{"compound": "ScAl₃O₆", "space_group": "P3̄m1", "method": "HSE06", "theoretical minimum direct energy gap [eV]": 6.059}
{"compound": "ZrTi2TaSi8", "space_group": "Pmm2", "method": "r²SCAN", "cell parameter a [Å]": 3.572, "b-axis lattice constant [Å]": 3.601, "unit-cell parameter c [Å]": 13.96, "mass density [g cm⁻³]": 5.480, "⟨dNN⟩ [Å]": 2.517}
{"compound": "L10 PdHg", "method": "r²SCAN", "density of states within about 0.2 eV of the Fermi energy [states/eV per atom]": 0.261, "mean Fermi velocity ⟨vF⟩ [10⁵ m/s]": 10.04}
{"compound": "AuSbTe₂O₈", "space_group": "P2", "method": "PBEsol", "average nearest-neighbor distance at the 6-coordinate Te site [Å]": 1.969}
{"compound": "K₂HgO₂", "space_group": "I4/mmm", "system": "biaxially strained by -3% in the (110) plane, cell otherwise fixed", "method": "PBEsol", "theoretical E_gap [eV]": 2.01}
{"compound": "GeSiO₄", "space_group": "C222₁", "method": "PBE", "mean atomic volume [A^3/atom]": 15.3}
{"compound": "NaCl-type LaP", "system": "at the lattice parameters of LaSe", "method": "PBE", "remark": "doubtful", "density of states within about 0.2 eV of the Fermi energy [states/eV per atom]": 0.070}
{"compound": "In₃GaAs₂Bi₂", "space_group": "P4̄m2", "method": "PBE", "formation energy [eV per atom]": -0.09}
{"compound": "CaLa₂TiO₆", "space_group": "R3̄", "method": "PBE", "theoretical E_gap [eV]": 3.21}
{"compound": "HfNi3Si2Ge2", "space_group": "Pm", "system": "at 3 GPa", "method": "PBEsol", "mean atomic volume [A^3/atom]": 14.0}
{"compound": "Sr₃ZrTi₂O₉", "space_group": "P4/mmm", "system": "biaxially strained by +2.4% in the (001) plane, cell otherwise fixed", "method": "PBE", "⟨dNN⟩ [Å]": 2.170, "minimum first-shell distance around O [Å]": 1.923, "longest center-to-vertex distance in the O coordination polyhedron [Å]": 2.131}
{"compound": "Al₄PSb₃", "space_group": "Amm2", "system": "at the lattice parameters of Ga₄PSb₃", "method": "PBEsol+D3", "remark": "doubtful: the gap is so narrow that the bands may be inverted", "orientationally averaged effective hole mass (harmonic average) [m₀]": 0.174}
{"compound": "Co₄MgGe", "space_group": "P6̄m2", "system": "at p = 10 GPa", "method": "PBE", "mean atomic volume [A^3/atom]": 11.4}
{"compound": "Ba₂PbSnO₆", "space_group": "P4/mmm", "system": "-1.5% (001) biaxial strain", "method": "PET-MAD-S 1.6 (machine-learned potential)", "mean atomic volume [A^3/atom]": 14.7}
{"compound": "SiSn", "space_group": "P3m1", "method": "SCAN", "remark": "doubtful: it includes the strain energy of another functional's geometry", "formation energy [eV per atom]": 0.20}
{"compound": "TaMo₃S₄Se₄", "space_group": "P3m1", "system": "-2% (0001) biaxial strain", "method": "LDA", "density of states within about 0.4 eV of the Fermi energy [states/eV per atom]": 0.234}
{"compound": "CaZnCl₄", "system": "2D slab, in-plane εxx = εyy = +3%", "method": "PBE+D4", "energy difference ΔE with respect to the unstrained lattice [meV per atom]": 9.139, "avg. in-plane σ2D (tension > 0) [N/m]": 1.108}
{"compound": "ScGaAlN₃", "space_group": "I4mm", "system": "-2% (001) biaxial strain", "method": "HSE06", "theoretical E_gap [eV]": 1.91}
{"compound": "Li₂CdSiS₄", "space_group": "I4̄", "system": "ε_[001] = -1%, uniaxial", "method": "PBE", "energy difference ΔE with respect to the unstrained lattice [meV per atom]": 0.189, "tension-positive uniaxial stress [GPa]": -0.278}
{"compound": "GeSb₂SeTe₃", "system": "2D slab", "method": "r²SCAN", "remark": "doubtful", "EA [eV]": 4.61}
{"compound": "MgSnZn2O4", "space_group": "P-42m", "system": "-1.6% uniaxial strain along [001]", "method": "PBE+D3", "remark": "doubtful: it includes the strain energy of another functional's geometry", "energy difference ΔE with respect to the unstrained lattice [meV per atom]": 0.540}
{"compound": "Sn₂STe", "space_group": "Pm", "method": "PET-MAD-S 1.6 (machine-learned potential)", "mean atomic volume [A^3/atom]": 30.1}
{"compound": "Y₂PBrCl₂", "space_group": "Pmmm", "method": "PET-MAD-S 1.6 (machine-learned potential)", "formation energy [eV per atom]": -2.01}
{"compound": "MgCdSn2O4", "space_group": "Amm2", "method": "PBE", "mean atomic volume [A^3/atom]": 15.7}